Calculated properties

CoPdNi (C2/m), (100) surface, 15.9 Å film by HISS => magnetic moment 1.13 μB/atom
Hf2FeCu (P4/mmm, tetragonal), (1 1 0) face, slab thickness = 8.8 Å by DFT (PBEsol) => magnetic moment 0.00 μB/atom
PtNi3 (C2/m), (010) surface, 5.2 Å film by r2SCAN meta-GGA => magnetic moment 0.71 μB/atom
Cs3CrF6 (Fm-3m, cubic) by vdW-DF => magnetic moment 0.30 μB/atom
NiCu3 (P-6m2, hexagonal), (11-20) face, slab thickness = 7.5 Å by r2SCAN meta-GGA => magnetic moment 0.11 μB/atom
CrTi2ZrN4 (R3m, rhombohedral), (11-20) face, slab thickness = 7.6 Å by HSE06 hybrid DFT => magnetic moment 0.36 μB/atom
MnRuIrGe (F-43m), (110) surface, 8.5 Å film by DFT (PBEsol) => magnetic moment 0.82 μB/atom
Fe6CoPd5 (Immm, orthorhombic), (0 0 1) face, slab thickness = 11.2 Å by DFT (PBEsol) => magnetic moment 1.75 μB/atom
Rh2CoAl (Fm-3m), (110) surface, 6.3 Å film by HSE06 hybrid DFT => magnetic moment 0.81 μB/atom
CuFeCoSn2 (Pmma, orthorhombic) by HSE06 hybrid DFT => magnetic moment 0.94 μB/atom
CoO (P6_3mc, hexagonal), (10-10) face, slab thickness = 11.7 Å by DFT (PBEsol) (remark: not the ground state; doubtful) => magnetic moment 0.62 μB/atom
FeCo2B, (010) film, ~10 Å thick by DFT-LDA => magnetic moment 1.07 μB/atom